Simulation summary

formula, space group, case, theory, remark, workfunction [eV]
HfCuGe2, P4/nmm, "(100) surface, 9.4 Å film", r2SCAN+SOC, -, 4.50
dihafnium nitride, "Pnnm, no. 58", "(001) surface plane, 9.6 Å film", HSE, -, 3.13
Al2Cu2Ag, "P4/mbm, no. 127", "(100) surface plane, 7.1 Å film", GGA-PBEsol, -, 4.56
Ni2Co3Si5, "P4/mmm, no. 123", "(110) surface plane, 5.9 Å film", GGA-PBEsol, -, 4.92
Au2Ag, I4/mmm, "(001) surface, 18.4 Å film", r²SCAN, -, 4.94
WVAsP, "Pmn21, no. 31", "(010) surface plane, 11.4 Å film", r²SCAN, -, 4.86
CaRh2GaSi, I4mm, "(100) surface, 8.2 Å film", GGA-PBEsol, -, 4.20
NiCaPN, -, "(100) film, about 7 Å thick (on the ordered crystal's own axes), with Pb for the outermost Ca", HSE, doubtful: this k-mesh is coarse for a metal, 3.34